Calculated properties

MgZnO2 (Pmc2_1), ruthenium at the magnesium position (Ru_Mg), ordered alloy / HSE06 hybrid DFT / nearest-neighbour distance dNN of Ru (neighbour: O), charge +3 1.77 Å / off-centre displacement of the Ru atom at charge +3 0.36 Å / nearest-neighbour distance dNN of Ru (neighbour: O), charge +2 1.87 Å / off-centre displacement of the Ru atom at charge +2 0.29 Å / nearest-neighbour distance dNN of Ru (neighbour: O), charge +1 2.04 Å / off-centre displacement of the Ru atom at charge +1 0.01 Å